DFT results

## amorphous In-Ga-Zn oxide (In:Ga:Zn = 4:1:1), In atom (bonded to 6 O; 2.87 Å from the defect) at interstitial H (charge +1; as a hydroxyl; nearest metals In at 2.7 Å, In at 2.8 Å, In at 2.9 Å, In at 3.0 Å and In at 3.1 Å)
HSE06 on r2SCAN geometries results
remark: such values missed their lab check, which had only other elements; a learned potential made the glass; includes a lasting rearrangement of the glass
¹¹⁵In NQCC (C_Q): 241 MHz

## B diffusion into the Al/Sc-terminated Al₃Sc(111) surface, B areal density 1.1 nm⁻², initial state: most stable surface site, final state: most stable subsurface site no deeper than 2.15 Å
rev-vdW-DF2 + harmonic transition-state theory results
remark: not checked against measurements
log₁₀ rate constant (s⁻¹) at 200 °C: 6.8
log₁₀ rate constant (s⁻¹) at 300 °C: 8.0
log₁₀ rate constant (s⁻¹) at 400 °C: 8.8

## Si, interstitial oxygen atom complexed with substitutional zinc, defect charge 0, point group C2v
HSE06 at r2SCAN's lattice results
mean O–Si distance over 2 neighbors of the defect O atom in a 64-site cell with one k-point: 1.722 Å

## a-InGaZnO (In:Ga:Zn = 4:2:3), O atom (bonded to 2 In and 1 Ga; 2.53 Å from the defect) at interstitial H (charge -1; as H on metal; nearest metals In at 1.8 Å, In at 2.2 Å, Zn at 2.4 Å, In at 2.5 Å and In at 3.1 Å)
LAK on r2SCAN geometries results
remark: such values missed their lab check; a learned potential made the glass; usually not the lowest form at this charge
¹⁷O C_Q: 4.86 MHz

## the reaction Ta(NH3)I2* → TaI2* + NH3* on N-terminated ε-TaN(10-11)
harmonic transition-state theory on r2SCAN+rVV10//rev-vdW-DF2 results
remark: the same calculation in rev-vdW-DF2 missed its lab check on barriers
200 °C forward rate constant, log10(k/s⁻¹): 0.6
300 °C forward rate constant, log10(k/s⁻¹): 2.9
400 °C forward rate constant, log10(k/s⁻¹): 4.6
log10 of the backward rate constant in site⁻¹ s⁻¹ at 300 °C and unit coverages: 1.5

## a-InGaZnO (In:Ga:Zn = 2:1:1), Ga atom (neighbours O at 1.81, 1.86, 1.87 and 1.89 Å; nearest metal Ga at 2.98 Å), defect-free, melt-quenched sample 4
DFT-r2SCAN results
remark: not checked against measurements; a learned potential made the glass
initial-state Ga 1s binding energy relative to the average for gallium in the defect-free film: -0.10 eV

## Ti₂AlC MAX phase [P6₃/mmc], (112̄0) single crystal, in-plane transport perpendicular to [11̄00], fully diffuse surface scattering (p = 0)
r2SCAN + a Boltzmann size-effect model results
remark: not checked against measurements; its bulk resistivity comes from a calculation that missed its lab check
resistivity at 295 K for a film thickness of 5 nm: 60.8 μΩ-cm
resistivity at 295 K for a film thickness of 10 nm: 48.4 μΩ-cm
resistivity at 295 K for a film thickness of 20 nm: 40.7 μΩ-cm

## amorphous InGaZnO4 of low density (5.24 g/cm³), O atom (of those within 4 Å) whose 1s level changes most at interstitial H (charge -1)
r2SCAN ΔSCF results
remark: not checked against measurements; a learned potential made the glass; some sites aren't minima in HSE06; some sites include a lasting rearrangement of the glass; most sites probably have a lower form
1σ of the O 1s CLS (N = 32 sites): 0.44 eV

## (2,4-dimethylpentadienyl)(ethylcyclopentadienyl)ruthenium adsorbed on α-cristobalite SiO2(101) with 4.9 single silanols per nm², coverage 0.61 × 10¹⁴ cm⁻², molecular state
r2SCAN+rVV10 results
remark: this method missed its lab check
Ead (negative values indicate attraction to the surface): -1.06 eV

## gas-phase reaction IrCp(cod) + NH3 → Ir(NH2)(cod) + CpH, cod: 1,5-cyclooctadiene
CCSD(T)//PBE0-D3(BJ) results
remark: not checked against measurements; a species has a lower, rearranged form
ΔH_rxn at 298 K: 226.2 kJ/mol

## on Mo(321), the step SiH₃OC(CH₃)(CHC(CH₃)(O))(a) → acac(a) + SiH₃(a), acac: acetylacetonate
harmonic transition-state theory on RPBE//rev-vdW-DF2 results
remark: it probably has a faster way to split
log10 of the backward rate constant in site⁻¹ s⁻¹ at 300 °C and unit coverages: -1.1
log10 of the reactive sticking coefficient at 300 °C: 0.0

## a-InGaZnO (In:Ga:Zn = 1:2:1), In atom (neighbours O at 2.09, 2.11, 2.15, 2.17 and 2.34 Å; nearest metal Ga at 3.04 Å; 4.83 Å from the defect) at an O vacancy holding two H (charge +1; as H2; the missing O was bonded to 1 In, 1 Ga and 1 Zn; nearest metals Ga at 2.0 Å, Zn at 2.0 Å, In at 2.9 Å, Ga at 3.1 Å and Ga at 3.2 Å)
DFT-r2SCAN results
remark: not checked against measurements; a learned potential made the glass; this method's Ga and In couplings were 30 to 70% too small in two measured radicals; the isotropic part lacks core polarization; this form is never the stable one in HSE06
isotropic hyperfine constant A_iso of ¹¹⁵In: 115 MHz
A_min(¹¹⁵In) (hyperfine principal value of smallest magnitude): 114 MHz
intermediate-magnitude principal value of the ¹¹⁵In hyperfine tensor: 115 MHz
¹¹⁵In A-tensor principal value (largest by absolute value): 117 MHz

## a-InGaZnO (In:Ga:Zn = 2:2:1), Zn atom (bonded to 4 O at 1.99 to 2.05 Å), defect-free, melt-quenched sample 7
DFT-r2SCAN results
remark: such values missed their lab check; a learned potential made the glass
⁶⁷Zn NMR quadrupolar coupling parameter C_Q: 13.0 MHz
quadrupolar asymmetry parameter ηQ: 0.89

## an isolated pair of neutral Rh and Pd atoms, lowest electronic state found, the interaction energy over the bare nuclei's repulsion
scalar-relativistic r2SCAN results
remark: not checked against measurements
screening function φ(1.4 Å): 0.00142
screening function φ(1.5 Å): 0.000911
screening function φ(1.6 Å): 0.000558
screening function φ(1.8 Å): 0.000136
screening function φ(2 Å): -5.13e-05
screening function φ(2.2 Å): -0.000119

## 4H-SiC(0001), with one H on each top Si atom, after adsorbing 24.4 O per nm², reaction 1/2 O2(g) → O(surface), 0.98 nm² cell
RPBE//r2SCAN+rVV10 results
remark: r2SCAN+rVV10 missed its lab check on metals; a rebuilt layer, which a real surface needn't reach; on the hexagonally stacked one of this polytype's two terraces
ΔEr averaged over coverage from 0 to this value: -3.22 eV
average reaction energy from 12.2 per nm² to this coverage: -2.65 eV

## aqueous H₂O₂ oxidation, with HF participating, of the Si–Ge bond in a cluster mimicking SiGe (SiH₂(GeH₃)-GeH₃), +3 explicit H2O, [preassociated etchant] = 1 M, one-step oxidation
r2SCAN-D4/SMD//B3LYP-D4 results
remark: this method missed its lab check; ωB97M-V's barriers for Ge and SiGe are far above those from measured etch rates
largest free energy barrier at 25 °C measured from the reactants or any preceding minimum: 81.1 kJ/mol
per-bond log10 TST rate (rate in s⁻¹) for 1 M preassociated etchant at T = 25 °C: -1.4

## polar orthorhombic (Pca21) Hf0.5Zr0.5O2, (111) film at +1% biaxial strain, one quasi-random Hf16Zr16O64 cell
r2SCAN+rVV10 results
average AIM (Bader) charge of Hf: 2.73 e
average AIM (Bader) charge of Zr: 2.69 e
average AIM (Bader) charge of O: -1.36 e

## the reaction Ti(CH3)2(Cp)* → Ti(CH3)(Cp)* + CH3* on N/Ti-terminated TiN(100)
r2SCAN+rVV10//rev-vdW-DF2 results
remark: the same calculation in rev-vdW-DF2 missed its lab check
reaction barrier measured from the adsorbed reactant: 1.17 eV

## amorphous In-Ga mixed oxide with a molar In-to-Ga ratio of 2:1, O atom (bonded to 3 In; 3.73 Å from the defect) at an O vacancy holding two H (charge 0; as two H on metals; the missing O was bonded to 3 In and 1 Ga; nearest metals Ga at 1.9 Å, In at 2.2 Å, In at 2.3 Å, In at 2.5 Å and In at 3.4 Å)
DFT-r2SCAN results
remark: not checked against measurements; a learned potential made the glass; with the core hole its sign may differ
initial-state O 1s binding energy relative to the average for oxygen in the defect-free film: -0.35 eV
ΔEB(O 1s, initial state) with respect to the same site in the defect-free cell: 0.03 eV

## bare Cu(111), butylsilane adsorbed, 0.88 nm² cell
transition-state theory on optB88-vdW//r2SCAN+rVV10 results
remark: not checked against measurements
decadic logarithm of the molecular desorption rate constant in s⁻¹ at 150 °C: 12.3

## hydroxylated monoclinic ZrO₂(1̄11) facet bearing 4.5 bridging OH groups per square nanometer, reaction O-H* + MoO2Cl2 → O-MoO2Cl* + HCl at a full inhibitor layer of trimethoxy(propyl)silane (bound by Si(nPr)(OMe)3 + H* → SiC5H13O2* + CH4O; 2.3 per nm²), 10 Pa gas pressure, 1.33 nm² cell
transition-state theory on r2SCAN+rVV10 results
remark: not checked against measurements; no saddle was found; the products lie above the transition state; with estimated vibrations
log10 of the reactive sticking coefficient at 400 °C: -8.6

## gas-phase dissociative electron attachment e⁻ + RhMe3 → RhMe2 + CH3⁻
CCSD(T)//ωB97X-D3(BJ) results
remark: not checked against measurements
Eth (thermochemical, 0 K): 2.50 eV

## Ge(100)-(2×1), with one OH and one H on each dimer, and every OH on the same side of the row, reaction O-H* + AlCl3 → O-AlCl2* + HCl (first ligand exchange), 1.28 nm² cell
rev-vdW-DF2//r2SCAN+rVV10 results
remark: r2SCAN+rVV10 missed its lab check on barriers
activation barrier from the adsorbed state: 0.85 eV
transition-state energy relative to the separated reactants: -1.34 eV
barrier for the back reaction out of an intermediate: 0.19 eV
effective energy barrier including the desorption step (largest climb from any state to any later state): 1.06 eV

## isolated Be⁰–Mo⁰ atom pair, energetically most favorable electronic state identified
scalar-relativistic r2SCAN results
ΔE from the lowest to the next-lowest electronic configuration found at R = 0.9 Å: 0.84 eV
ΔE from the lowest to the next-lowest electronic configuration found at R = 1 Å: 0.88 eV
ΔE from the lowest to the next-lowest electronic configuration found at R = 1.1 Å: 0.94 eV
ΔE from the lowest to the next-lowest electronic configuration found at R = 1.2 Å: 0.47 eV
ΔE from the lowest to the next-lowest electronic configuration found at R = 1.3 Å: 0.12 eV
ΔE from the lowest to the next-lowest electronic configuration found at R = 1.4 Å: 0.33 eV

## PtAl [P2₁3], freestanding [110]-oriented nanowire, 0.95 nm in diameter,, 34 atoms per unit cell, composition Al₁₇Pt₁₇
DFT-r2SCAN results
remark: partly reconstructed from the ideal cut
density of states at the Fermi level: 0.231 states/(eV atom)

## Ru (101̄0), bare, aniline adsorbed, in-plane cell area 0.92 nm²
rev-vdW-DF2//r2SCAN+rVV10 results
remark: this method missed its lab check on desorption; its electronic state is in doubt; r2SCAN+rVV10's magnetism here may be an artefact
ΔE_ads for the molecularly adsorbed state (negative = stable): -2.88 eV

## V_O near the m-HfO₂(001)/a-SiO₂ interface, site in the amorphous SiO₂ film, 4.6 Å off interface 2, CN = 2 (Si)
DFT-HSE06 results
remark: one site in one model; a metastable level; not converged with the cell's size; this method missed its lab check
ε(+2/+1) − E_VBM (monoclinic HfO₂): 2.18 eV
E_CBM(monoclinic HfO₂) − ε(+2/+1): 3.50 eV
+2/+1 CTL referenced to the VBM of amorphous SiO₂: 2.78 eV
E_CBM(a-SiO₂) − ε(+2/+1): 4.69 eV

## inward diffusion of O at the Si-terminated IrSi(011) surface, axes b < a < c, 1.3 O atoms/nm², from its most stable site up to 2.15 Å deep to that 2.15 to 4.3 Å deep
r2SCAN+rVV10 + harmonic transition-state theory on rescaled rev-vdW-DF2 geometries and vibrations results
remark: not checked against measurements
log₁₀ rate constant (s⁻¹) at 200 °C: 3.5
log₁₀ rate constant (s⁻¹) at 300 °C: 5.2
log₁₀ rate constant (s⁻¹) at 400 °C: 6.3

## amorphous HfO₂ with 6.7 OH groups/nm², In atom (bonded to 3 C, and to O of the surface) of intact adsorbed InMe3, at a coverage of 0.84/nm²
HSE06 ΔSCF on r2SCAN+rVV10 geometries results
remark: its lab check passed, but had no case like this; one small patch, and a learned potential made the glass; its calibration, in a metal, may not carry over
In 3d5/2 XPS binding energy referred to the vacuum level of the surface before adsorption and calibrated to a single measured peak: 447.97 eV

## aqueous cleavage of the Si-O bond of Si-OH at a corner of the cube Si8O12, whose other corners bear H (a cluster model of SiO2) by HF, associative attack at 1 molar etchant, with 3 more water molecules included explicitly
ωB97M-V/C-PCM//B3LYP-D4 results
remark: this method missed its lab check
Gibbs free energy of the reactant complex relative to the separated reactants at 25 °C: 26.7 kJ/mol
ΔG(INT) vs. separated reactants (adduct, 25 °C): 12.4 kJ/mol
G(TS2) − G(separated reactants) for the Si–O bond-breaking step at 25 °C: 47.8 kJ/mol
G(product complex) − G(separated reactants) at 25 °C: 20.4 kJ/mol

## gas-phase OH⁺ formation via e⁻ + Hf(OH)₃ → Hf(OH)₂ + OH⁺ + 2e⁻
ωB97M-V//ωB97X-D3(BJ) results
remark: not checked against measurements
Eth (thermochemical, 0 K): 18.31 eV

## a-Si₃N₄ with an areal density of 4.3 per nm² for NH₂ and 4.3 per nm² for NH, reaction [C4H7O2]* + MoO2Cl2 → Cl* + [C4H7O2]MoO2Cl at a full inhibitor layer of butanoic acid (bound by nPrCOOH + NH2* → C4H7O2* + NH3; 4.3 per nm²), less one molecule per cell,, in-plane cell area 1.16 nm²
rev-vdW-DF2//r2SCAN+rVV10 results
remark: not checked against measurements; an unconfirmed saddle; its edge-sharing tetrahedra may be unusually reactive; one patch of a glass that a learned potential made; the slab has a lower form
transition-state energy relative to the separated reactants: 0.94 eV
Ea from the adsorbed state: 1.60 eV